DFT results

Crystal & Space group & Case & Theory & Remark & Result & measured \\
\hline
La₂W₄SiGe₃C₂ & No. 107 & +1.6% uniaxial deformation along [110], cell otherwise fixed & GGA-PBEsol & - & density of states within about 0.4 eV of the Fermi level 0.458 states/eV per atom; energy relative to the unstrained cell 5.304 meV/atom; uniaxial stress, positive in tension 6.363 GPa & - \\
GaGe & No. 8 & - & optB88-vdW & doubtful: it includes the strain energy of another functional's geometry & formation energy 0.13 eV per atom & - \\
silicon carbide & No. 136 & +0.8% isotropic strain within the (001) plane & PBEsol on HSE06 bands+SOC & doubtful & electron mobility at 300 K (normal to the strained plane) 1168 cm²/(V s); hole mobility at 300 K (mean over directions) 359.5 cm²/(V s); hole mobility at 300 K (in the strained plane, on average) 480.9 cm²/(V s); hole mobility at 300 K (normal to the strained plane) 116.7 cm²/(V s) & SiC (6H, P63mc): electron mobility 400 cm²/(V s) (298 K, Hall mobility, n-type, donor concentration 1e16 cm-3); unstrained SiC (phase not stated): hole mobility 40 cm²/(V s) (300 K, drift mobility, highest value obtained) \\
Hf₂SiGe & No. 31 & - & HISS & - & volume 17.4 Å³ per atom & - \\
YBi3O4Se2 & Amm2 & -1% biaxial strain in the (001) plane & LDA & - & calculated band gap 1.33 eV & - \\
ZrPtSSe₃ & No. 156 & - & rVV10 & - & density of states within about 0.2 eV of the Fermi level 0.126 states/eV per atom & - \\
SrMgPtGe2 & I-4m2 & +2.25% biaxial strain in the (001) plane & WC & - & density of states within about 0.2 eV of the Fermi level 0.372 states/eV per atom & - \\
antimony selenoiodide & No. 12 & - & r2SCAN+D3(BJ) & - & highest zone-centre vibration of the computed cell 202.8 cm⁻¹ & - \\